Ba₃Ga₂Al₃ [P6₃/mmc] by DFT-r2SCAN => plasma frequency 2.7 eV, root-mean-square Fermi velocity 0.40 ×10⁶ m/s, spin-summed density of states at the Fermi energy 0.49 per eV per atom, λep 0.61, transport electron-phonon coupling constant 0.63, phonon energy ħω where cumulative λtr(ω) reaches λtr/2 12 meV
SrYAuSe3 [P21/m] by r2SCAN + spin-orbit coupling (remark: The undoped crystal's own electrons and holes change the coefficient by 10 μV/K or more up to 10¹⁹ per cm³ at 600 K and up to 10¹⁹ at 900 K, and the second set's often at heavier doping and lower temperature too. Those values, of which some even have their sign reversed, hang on the gap, and on giving electrons and holes the same relaxation time. r2SCAN usually makes a gap too narrow. HSE06 gives these bands a gap of 0.91 eV) => intrinsic σ/τ along the most conductive axis at 300 K 0.0014 ×10¹⁸ per Ω m s, intrinsic σ/τ along the most conductive axis at 600 K 0.18 ×10¹⁸ per Ω m s, intrinsic σ/τ along the most conductive axis at 900 K 1.1 ×10¹⁸ per Ω m s, undoped σ/τ along the second-best conducting axis at 300 K 0.00073 ×10¹⁸ per Ω m s, undoped σ/τ along the second-best conducting axis at 600 K 0.11 ×10¹⁸ per Ω m s, undoped σ/τ along the second-best conducting axis at 900 K 0.74 ×10¹⁸ per Ω m s